First-principles data

Compound; Case; Method; Remark; ΔE_ZPE (gas minus crystal) [kJ mol⁻¹]
the sublimation Zn2(C9H18NO)2(Et)2(s) → Zn2(C9H18NO)2(Et)2(g) (C9H18NO has SMILES CC1(C)CCCC(C)(C)N1[O-]); molecular crystal, space group P-1, 1 formula unit per primitive cell, an ordered model of a disordered crystal; rev-vdW-DF2; this method missed its lab check on differences between like compounds; -2.3